First-principles data

Compound	System	Theory	Remark	Nuclear quadrupole coupling constant C_Q of ¹⁷O [MHz]
am-InGaZnO<sub>4</sub>	O atom (bonded to 1 In, 1 Ga and 2 Zn; to 2 In and 2 Zn without the defect; 3.63 Å from the defect) at an O vacancy (charge 0; the missing O was bonded to 2 In, 1 Ga and 1 Zn; nearest metals In at 2.1 Å, Zn at 2.2 Å, In at 2.3 Å, Ga at 2.4 Å and Zn at 3.3 Å)	LAK on r2SCAN geometries	such values missed their lab check; a learned potential made the glass	-1.52